First-principles data

Compound & Space group & Functional & Cell volume per atom [Å³/atom] \\
\hline
trigonal CdHgZn$_{2}$Se$_{4}$ & P3m1, #156 & hybrid DFT (HSE06) & 26 \\
hexagonal K$_{3}$Sr$_{3}$P$_{2}$Sb & P-62m, #189 & DFT (LDA) & 30 \\
Cs2TaNbO6 & Amm2 & MACE-MPA-0+D3(BJ) (machine-learned potential) & 16 \\
orthorhombic Rb$_{2}$Li$_{2}$MgZnSe$_{4}$ & C222, #21 & mBEEF & 26 \\